## the reaction Al(C2H5)F* → AlF* + C2H5* on Al-terminated Al3Ti(110)
rev-vdW-DF2 results
length of the breaking Al-C bond in the transition state: 2.63 Å
magnitude of the TS imaginary frequency with the slab atoms held fixed: 44 cm⁻¹
net QTAIM charge on the adsorbate in the transition state: -0.83 e
zero-point vibrational energy correction to the forward reaction barrier: -0.01 eV

## the reaction Al(C2H5)* → Al* + C2H5* on Al/Sc-terminated Al3Sc(111)
rev-vdW-DF2 results
length of the breaking Al-C bond in the transition state: 2.93 Å
magnitude of the TS imaginary frequency with the slab atoms held fixed: 74 cm⁻¹
net QTAIM charge on the adsorbate in the transition state: -0.35 e
zero-point vibrational energy correction to the forward reaction barrier: -0.09 eV

## AlH$_{2}$(CH$_{3}$)(ads) → AlH$_{2}$(ads) + CH$_{3}$(ads) on Al-terminated theta-CuAl$_{2}$(001)
rev-vdW-DF2 results
length of the breaking Al-C bond in the transition state: 2.19 Å
magnitude of the TS imaginary frequency with the slab atoms held fixed: 48 cm⁻¹
net QTAIM charge on the adsorbate in the transition state: -0.87 e
zero-point vibrational energy correction to the forward reaction barrier: -0.04 eV

## dissociation step *AlH(CH$_{2}$CHCH$_{2}$) → *AlH + *CH$_{2}$CHCH$_{2}$ on the (110) facet of CoAl terminated by both Al and Co
rev-vdW-DF2 results
remark: the barrier may be too low, as DFT didn't follow the whole path
length of the breaking Al-C bond in the transition state: 3.05 Å
magnitude of the TS imaginary frequency with the slab atoms held fixed: 102 cm⁻¹
net QTAIM charge on the adsorbate in the transition state: 0.00 e
zero-point vibrational energy correction to the forward reaction barrier: -0.02 eV

## the reaction Al(C2H5)3* → Al(C2H5)2* + C2H5* on Al/Ni-terminated NiAl(110) precovered with 6.4 Cl per nm², 0.94 nm² cell
rev-vdW-DF2 results
remark: the layer rearranges into a higher form than its reference, and a lower one may exist; the search may have missed a lower arrangement of the layer
length of the breaking Al-C bond in the transition state: 2.54 Å
magnitude of the TS imaginary frequency with the slab atoms held fixed: 13 cm⁻¹
net QTAIM charge on the adsorbate in the transition state: -0.02 e
zero-point vibrational energy correction to the forward reaction barrier: 0.03 eV

## dissociation of Al(CH$_{3}$CH(CH$_{2}$)CH$_{3}$)2I* into Al(CH$_{3}$CH(CH$_{2}$)CH$_{3}$)I* and CH$_{3}$CH(CH$_{2}$)CH$_{3}$* on Al-terminated γ-TiAl(110)
rev-vdW-DF2 results
length of the breaking Al-C bond in the transition state: 2.46 Å
magnitude of the TS imaginary frequency with the slab atoms held fixed: 71 cm⁻¹
net QTAIM charge on the adsorbate in the transition state: -1.12 e
zero-point vibrational energy correction to the forward reaction barrier: -0.01 eV

## reaction Al(CH3)2(Cp)* → Al(CH3)(Cp)* + CH3* on Al-terminated RuAl(100)
rev-vdW-DF2 results
length of the breaking Al-C bond in the transition state: 3.65 Å
magnitude of the TS imaginary frequency with the slab atoms held fixed: 242 cm⁻¹
net QTAIM charge on the adsorbate in the transition state: -1.83 e
zero-point vibrational energy correction to the forward reaction barrier: -0.04 eV

## dissociation of adsorbed Al(CH$_{3}$CH(CH$_{2}$)CH$_{3}$)(CH$_{2}$CHCH$_{2}$) into adsorbed Al(CH$_{2}$CHCH$_{2}$) and adsorbed CH$_{3}$CH(CH$_{2}$)CH$_{3}$ on Al/Ir-terminated IrAl(110)
rev-vdW-DF2 results
length of the breaking Al-C bond in the transition state: 2.98 Å
magnitude of the TS imaginary frequency with the slab atoms held fixed: 26 cm⁻¹
net QTAIM charge on the adsorbate in the transition state: 0.62 e
zero-point vibrational energy correction to the forward reaction barrier: -0.02 eV

## the reaction Al(C2H5)Br* → AlBr* + C2H5* on Al-terminated Al3Ta(110)
rev-vdW-DF2 results
remark: the saddle has no imaginary mode on a rigid slab
length of the breaking Al-C bond in the transition state: 3.47 Å
net QTAIM charge on the adsorbate in the transition state: -1.02 e
zero-point vibrational energy correction to the forward reaction barrier: -0.02 eV

## dissociation of adsorbed Al(CH$_{3}$CH(CH$_{2}$)CH$_{3}$)2F into adsorbed Al(CH$_{3}$CH(CH$_{2}$)CH$_{3}$)F and CH$_{3}$CH(CH$_{2}$)CH$_{3}$ on Al/Rh-terminated RhAl(110)
rev-vdW-DF2 results
length of the breaking Al-C bond in the transition state: 2.94 Å
magnitude of the TS imaginary frequency with the slab atoms held fixed: 81 cm⁻¹
net QTAIM charge on the adsorbate in the transition state: 0.08 e
zero-point vibrational energy correction to the forward reaction barrier: 0.05 eV

## reaction Al(acac)(CH3)* → Al(acac)* + CH3* on Rh(111), acac: acetylacetonate
rev-vdW-DF2 results
length of the breaking Al-C bond in the transition state: 2.92 Å
magnitude of the TS imaginary frequency with the slab atoms held fixed: 115 cm⁻¹
net QTAIM charge on the adsorbate in the transition state: 0.62 e
zero-point vibrational energy correction to the forward reaction barrier: -0.03 eV

## the reaction Al(CH3)3F* → Al(CH3)2F* + CH3* on Mo(321)
rev-vdW-DF2 results
remark: the barrier may be far too high, as the path may not begin at the reactant's lowest pose; the path may not begin at the reactant's pose
length of the breaking Al-C bond in the transition state: 2.35 Å
magnitude of the TS imaginary frequency with the slab atoms held fixed: 101 cm⁻¹
net QTAIM charge on the adsorbate in the transition state: -0.72 e
zero-point vibrational energy correction to the forward reaction barrier: -0.04 eV

## decomposition of Al(CH$_{3}$)* to Al* + CH$_{3}$* over Ru(0001)
rev-vdW-DF2 results
length of the breaking Al-C bond in the transition state: 2.50 Å
magnitude of the TS imaginary frequency with the slab atoms held fixed: 166 cm⁻¹
net QTAIM charge on the adsorbate in the transition state: 0.78 e
zero-point vibrational energy correction to the forward reaction barrier: -0.05 eV

## Al(CH$_{3}$)* + H* → Al* + CH$_{4}$* on the Co(0001) surface
rev-vdW-DF2 results
length of the breaking Al-C bond in the transition state: 2.15 Å
transition-state C–H distance for the bond being formed: 1.49 Å
magnitude of the TS imaginary frequency with the slab atoms held fixed: 1324 cm⁻¹
net QTAIM charge on the adsorbate in the transition state: 0.98 e
zero-point vibrational energy correction to the forward reaction barrier: -0.05 eV

## the reaction Al(Me-amd)(CH3)2* → Al(Me-amd)(CH3)* + CH3* on Cu(111), Me-amd: N,N'-dimethylacetamidinate
rev-vdW-DF2 results
length of the breaking Al-C bond in the transition state: 2.26 Å
magnitude of the TS imaginary frequency with the slab atoms held fixed: 90 cm⁻¹
net QTAIM charge on the adsorbate in the transition state: 0.19 e
zero-point vibrational energy correction to the forward reaction barrier: -0.04 eV